Calculated properties

β-Ga2O3 (C2/m), Se on O's site, on the O site with 3 Ga neighbours at a mean 1.91 Å, net spin 0 μB at charge +4 and 1 μB at charge +3, in a metastable form at charge +4 by DD-r2SCAN (remark: it has rearranged away from the named sites; one charge is never the lowest (negative U); an unsure charge correction) → ΔQ in the one-dimensional configuration coordinate diagram (+4/+3) 5.55 amu^½ Å, ΔR$_{max}$ between charge states +4 and +3 0.48 Å
wurtzite (B4) ZnO with a bare (10-10) surface, surface O atom (bonded to 3 Zn, and to Mo of the adsorbate; 0.1 Å above the adsorbate-free surface's top heavy atom) beside intact adsorbed MoO2Cl2, adsorbed at an areal density of 0.75/nm² by r2SCAN ΔSCF on r2SCAN+rVV10 geometries (remark: its lab check passed, but had no case like this; partly dissociated, with a bond stretched by over 18%; at best metastable, as a reacted form is lower) → O 1s binding energy (referenced to the vacuum level of the adsorbate-free surface, calibrated to one measured line) 536.42 eV, O 1s core-level shift with respect to the substrate line 0.96 eV, initial-state part of BE(O 1s) − BE(substrate O 1s) 1.01 eV, final-state (screening) contribution to the O 1s binding energy shift from the substrate line -0.05 eV
a-InZnO (In:Zn = 1:1), O atom (bonded to 3 In and 1 Zn; 2.76 Å from the defect) at an O vacancy (charge +2; the missing O was bonded to 2 In and 2 Zn; nearest metals In at 2.2 Å, Zn at 2.3 Å, Zn at 2.5 Å, In at 2.7 Å and Zn at 2.9 Å) by r2SCAN (remark: not checked against measurements; a learned potential made the glass; includes a lasting rearrangement of the glass; without the cell's charged background, about 0.2 eV higher per unit of positive charge; with the core hole its sign may differ) → ΔE$_B$(O 1s, initial state) with respect to the pristine-film O average 0.28 eV, ΔE$_B$(O 1s, initial state) with respect to the same site in the defect-free cell 0.16 eV
tantalum disilicide (P6$_2$22, No. 180), vacancy-mediated migration of In, on the Si sublattice, in a pair with one Si vacancy by r2SCAN (remark: not checked against measurements; activation energies built on it missed their lab check) → activation energy for migration within the (001) plane 1.01 eV, upper limit on the migration energy for diffusion in all three dimensions 1.03 eV, E$_{saddle}$,max (solute hops) − E$_{min}$ (solute–vacancy pair) 0.73 eV
elementary step SiH$_2$I$_2$* → SiHI$_2$* + H* on the Si termination of NbSi$_2$(10-12) at 9.1 nm⁻² Cl precoverage, slab cell with a surface area of 1.53 nm² by RPBE//rev-vdW-DF2 (remark: the layer has a lower arrangement that the search missed; the surface itself rearranges; counts from the reactant's rearranged layer; the top may be too high, as its layer is in a higher form than the reactant's; the search may have missed a lower arrangement of the layer; may include a further rebuilding of the surface) → apparent activation energy relative to the gas-phase reactant 2.83 eV
bare (110) face of GaAs, surface As atom (bonded to 3 Ga, and to Al of the adsorbate; 0.2 Å below the adsorbate-free surface's top heavy atom) beside intact adsorbed AlMe2(OiPr), adsorbed at an areal density of 0.74/nm² by PBEsol ΔSCF on r2SCAN+rVV10 geometries (remark: its lab check passed, but had no case like this) → As 3d5/2 core-level shift with respect to the substrate line 0.10 eV
C-type (bixbyite) In$_2$O$_3$(111) without adsorbates, F atom (bonded to 3 In of the surface) of reacted F2 (split into 2 × F (on In)), adsorbed at an areal density of 0.56/nm² by PBEsol ΔSCF on r2SCAN+rVV10 geometries (remark: not checked against measurements; other products may be lower) → F 1s binding energy shift relative to F bonded to F in gas-phase F$_2$ -6.45 eV
CN adsorbed on Al/Co-terminated CoAl(110) precovered with 14.3 Al per nm², 0.91 nm² cell by r2SCAN+rVV10//rev-vdW-DF2 (remark: the same calculation in rev-vdW-DF2 missed its lab check on clean surfaces; the slab's lower magnetic state isn't used) → formation energy w.r.t. CH$_4$(g) + NH$_3$(g) + H$_2$(g) 2.31 eV, ΔE$_{ads}$ relative to the clean surface (positive = weaker adsorption) 0.57 eV
EtOH adsorbed on fluorinated α-Al2O3(1-102), with 8.2 terminal F and 8.2 bridging F per nm², molecular adsorbate, areal density 0.82 nm⁻² by r2SCAN+rVV10 (remark: the surface is metastable, as it has a lower form; a bond of the surface opens) → Bader net charge on the adsorbed molecule or its fragments 0.04 e, vacuum energy level shift on adsorption -2.19 eV
pristine Al(111), ordered monolayer of the alkyne C8H6 (R-C≡CH → RCC* + ½ H2, R = phenyl) by BEEF-vdW on rev-vdW-DF2 geometries (remark: not checked against measurements; a thicker slab binds a little more weakly; a small difference, which magnifies errors) → ΔE$_{rxn}$ per additional molecule for a coverage change from 3.63 to 4.15 nm⁻² (exothermic if negative) -1.1 eV, ΔE$_{rxn}$ per additional molecule for a coverage change from 4.15 to 4.84 nm⁻² (exothermic if negative) -0.8 eV
the gas-phase dissociative electron attachment e⁻ + BMe3(thf) → BMe2(thf)⁻ (as loosely held pieces) + CH3, thf: tetrahydrofuran by CCSD(T)//ωB97X-D3(BJ) (remark: not checked against measurements) → thermodynamic threshold (T = 0 K) 4.30 eV
Al(CH$_2$)(CH$_3$)Cl + HBr abstraction channel of the gas-phase Br + Al(CH$_3$)$_2$Cl reaction by CCSD(T)//ωB97X-D3(BJ) → ΔH of reaction at 298 K 45.6 kJ mol⁻¹
amorphous InGaZnO$_4$ surface with an OH density of 6.9 nm⁻², etch step *Zn + *OH + HF(g) + NH3(g) → *Zn-F + H2O(g) + NH3(g) (HF turning OH into H2O, with NH3 as the proton's relay, with its F going to Zn), 1.16 nm² slab cell by RPBE//r2SCAN+rVV10 (remark: not checked against measurements; a better way to the gas may need less; a higher saddle may lie on the way; one patch of a glass that a learned potential made; the saddle covers only a later part of the step; the surface is metastable, as it has a lower form) → overall barrier including desorption (largest rise from any state to a later one) 1.19 eV
interstitial H in amorphous In-Ga-Sn oxide (In:Ga:Sn = 4:1:1), 155-atom sample no. 4 by HISS + transition-state theory with r2SCAN prefactors (remark: a learned potential made the glass; the activation energy is too high, to judge by measurements on In-Ga-Zn oxides) → Arrhenius activation energy of the defect diffusivity (q = +1, 100–400 °C) 1.68 eV, log D$_0$ (base 10, D$_0$ in cm²/s) from the Arrhenius relation D = D$_0$ exp(-E$_a$/kT), q = +1, 100 to 400 °C -1.0
amorphous mixed oxide of indium, gallium and zinc in the atomic proportions 1:1:4, O atom (bonded to 1 In and 3 Zn at 1.96 to 2.17 Å), quenched, defect-free, sample ID 6 by r2SCAN with semicore states (remark: such values missed their lab check; a learned potential made the glass; the sign means little, as η is near 1) → ¹⁷O quadrupolar coupling constant C_Q -2.39 MHz
pristine Co(0001), F atom (in F4W; bonded to W, and to Co of the surface; one of 2 alike) of the adsorbed product of the step WF5* → WF4* + F* (earlier: WF6 dissociates at its bond to F), adsorbed at an areal density of 1.19/nm² by r2SCAN+rVV10 (remark: the product may have lower forms) → F–W bond length 1.91 Å, adsorbate–substrate bond distance d(F–Co) 2.21 Å, height h above the top non-H atom of the adsorbate-free slab 2.3 Å
argutite (germanium dioxide), Co on the Ge site, total spin moment of 2 μB in the -1 charge state and 3 μB in the -2 charge state, with a metastable structure in the -1 charge state by r2SCAN (remark: a lower electronic state was found; such values missed their lab check) → relaxation energy in charge state -1, from the equilibrium geometry of charge state -2 0.93 eV, S (q = -1, from the q = -2 geometry) 13, energy of the effective phonon mode at charge -1, 1D configuration coordinate for the -1/-2 transition 65 meV, relaxation energy in charge state -2, from the equilibrium geometry of charge state -1 0.98 eV, S (q = -2, from the q = -1 geometry) 14, energy of the effective phonon mode at charge -2, 1D configuration coordinate for the -1/-2 transition 64 meV
gaseous Hf(NMe2)3(NSi2H6), name: tris(dimethylamido)(disilylamido)hafnium by binary-encounter-Bethe (BEB) theory on Hartree-Fock orbitals with an ωB97M-V threshold (remark: not checked against measurements) → peak total electron-impact ionisation cross-section 36.5 Å², electron ionization (EI) cross-section peak energy 74 eV
amorphous mixed oxide of indium, gallium and zinc in the atomic proportions 2:1:3, Zn atom (bonded to 4 O; 3.77 Å from the defect) at interstitial H (charge -1; as H on metal; nearest metals In at 1.8 Å, Ga at 1.9 Å, Zn at 2.5 Å, Zn at 3.2 Å and In at 3.3 Å) by HSE06 on r2SCAN geometries (remark: such values missed their lab check; a learned potential made the glass; usually not the lowest form at this charge; includes a lasting rearrangement of the glass) → ⁶⁷Zn quadrupole coupling C_Q (eQV_zz/h) 14.0 MHz
a-InZnO (In:Zn = 1:3), O atom (bonded to 1 In and 3 Zn; to 4 Zn without the defect; 3.83 Å from the defect) at an O vacancy holding one H (charge -1; as H on metal; the missing O was bonded to 3 In and 1 Zn; nearest metals Zn at 1.8 Å, In at 1.9 Å, Zn at 2.0 Å, In at 2.8 Å and In at 3.7 Å) by r2SCAN (remark: such values missed their lab check; a learned potential made the glass; it may ionize in a larger cell; metals trap two of the electrons, and in HSE06 such forms are almost never as stable as charge +1; includes a lasting rearrangement of the glass) → ¹⁷O quadrupolar coupling constant C_Q 1.90 MHz, asymmetry parameter of the nuclear quadrupole interaction 0.26
ZnF$_2$ (101), reaction Zn(hfac)* + F* + Hhfac(g) → Zn(hfac)2* + HF(g) at a top Zn atom (originally bonded to 5 F), 1.32 nm² slab cell by r2SCAN+rVV10 (remark: not checked against measurements; a state may be metastable) → reaction energy of ligand uptake -0.36 eV
bare WC(0001), ending in W, ordered monolayer of the phosphonic acid C18H39O3P (R-PO(OH)2 → RPO3H* + ½ H2, R = octadecyl), 3.9 molecules per square nanometre, with 2 in the computational cell by BEEF-vdW on rev-vdW-DF2 geometries (remark: this kind of calculation missed its lab check; such changes were mostly too negative) → work function change upon coating -2.70 eV
zinc blende polymorph of Al$_{0.75}$Sc$_{0.25}$N with an anion-site As fraction of 2.08%, fully relaxed, single Al$_{36}$Sc$_{12}$N$_{47}$As SQS by r2SCAN (remark: not checked against measurements) → unit-cell edge length a 4.521 Å
2H-MoS$_2$ (P63/mmc) substitutionally doped with chlorine to 7.7×10²⁰ cm⁻³ (2.08% of the sulfur sites), bulk layered crystal, periodic neutral dopants, undoped r2SCAN+rVV10 lattice, site symmetry m, no SOC by TASK on r2SCAN+rVV10 geometries (remark: not checked against measurements; the band edge that is followed isn't the host's outermost in this method) → calculated forbidden energy gap of the dopant-free host 1.226 eV
the aqueous cleavage of the Ti-N bond of Ti(NH2)3-NHTi(NH2)3 (a cluster model of a nitrogen-rich nitride of Ti) by HO2⁻ (keeping its O-O bond), 3 further explicit waters, etchant at 1 mol/L, a path on which the metal first binds the new group by r2SCAN-D4/SMD//B3LYP-D4 (remark: this method missed its lab check; the change with temperature is unreliable; the metal has fewer neighbors than in many solids, so may react far more easily than its film; the metal may hold too few waters; ωB97M-V's barriers on metals are below measured ones; forms with a further bridge, which can be much lower, were left out) → per-bond log10 TST rate (rate in s⁻¹) for 1 M etchant at T = 80 °C 7.1
a-InGaO (In:Ga = 1:2), O atom (bonded to 4 Ga at 1.88 to 2.08 Å), quenched, defect-free, sample ID 3 by r2SCAN with semicore states (remark: such values missed their lab check; a learned potential made the glass) → ¹⁷O quadrupolar coupling constant C_Q -2.98 MHz
borophosphosilicate glass with three B and two P to 14 Si (modelled as Si28B6P4O75), reaction Si-O + HBr → Si-Br + H-O of one molecule with one Si-O bond, at one 1.6 Å bond picked for a low product, with the attacked Si bonded to 4 O, and the leaving O to 1 B and 1 Si at an angle of 140° to the bond, in the product by r2SCAN+rVV10 (remark: the glass is a bond-switching model) → leaving-group distance d(Si–O_lg) at the attacked Si 4.91 Å, distance from the molecule-derived Br to the attacked Si site 2.18 Å, distance d(Br–H) between the molecule's Br and the H being transferred 3.75 Å, distance of the transferred hydrogen atom from the leaving oxygen atom 0.99 Å
Rh(PF$_3$)(ads) on Rh(100) by rev-vdW-DF2 (remark: a ligand is bound by another atom than usual) → shortest adsorbate-surface Rh-Rh bond length 2.49 Å, smallest bond length between P of the adsorbate and Rh of the surface 2.27 Å, longest F-P bond length in the adsorbate 1.70 Å, r(Rh–F) within the adsorbate 2.39 Å
ordered Hf$_{0.5}$Zr$_{0.5}$O$_2$ (Pc, No. 7), Ga–H defect pair (Ga$_\text{Hf}$–H$_\text{i}$), polar orthorhombic phase, Hf and Zr in alternate (001) planes, charge +1, spin 1/2, about C1 symmetry, nucleus: O with 1 Hf at 2.02 Å, 1 Zr at 2.14 Å and 1 O at 2.27 Å, with the most spin by r2SCAN on HSE06 geometries (remark: a lower, rearranged state exists; in a test radical the isotropic part was over 25% off the all-electron value) → a$_{iso}$(¹⁷O) -73.1 MHz, electron–nuclear dipolar coupling constant T for ¹⁷O (A∥ = A$_{iso}$ + 2T) -85.4 MHz
monoclinic hafnium oxide, S–W defect pair (S$_\text{O}$–W$_\text{Hf}$), charge 0, spin 1, on the O site with 3 Hf at a mean 2.08 Å, about C1 symmetry, nucleus: Hf with 6 O at 2.03 to 2.25 Å and 1 S at 2.53 Å, 3.49 Å from the atom with the most spin by PBEsol on HSE06 geometries → Voronoi atomic spin population ρ 0.013 electrons
wurtzite gallium nitride, B–Be defect pair (B$_\text{Ga}$–Be$_\text{i}$), charge +1, spin 1/2, about Cs symmetry, nucleus: Be with 3 N at 1.62 to 1.80 Å, 1 B at 1.89 Å and 3 Ga at 2.38 to 2.54 Å, part of the defect, 1.89 Å from the atom with the most spin by DD-PBE0 on HSE06 geometries (remark: this charge is never the stable one) → ⁹Be isotropic hyperfine interaction constant a 0.36 MHz, ⁹Be anisotropic hyperfine parameter b (A∥ = a + 2b) -0.73 MHz, e²qQ/h (⁹Be) -1.24 MHz, Voronoi atomic spin population ρ 0.024 electrons
amorphous mixed oxide of indium, gallium and zinc in the atomic proportions 1:3:6, O atom (bonded to 1 Ga and 3 Zn; to 1 Ga and 2 Zn without the defect; 3.26 Å from the defect) at an O vacancy holding two H (charge +2; as one H on metal and a hydroxyl; the missing O was bonded to 4 Zn; nearest metals Zn at 1.8 Å, Zn at 2.1 Å, Zn at 2.7 Å, Zn at 2.9 Å and Ga at 3.5 Å) by HSE06 on r2SCAN geometries (remark: such values missed their lab check; a learned potential made the glass) → ¹⁷O quadrupolar coupling constant C_Q 2.75 MHz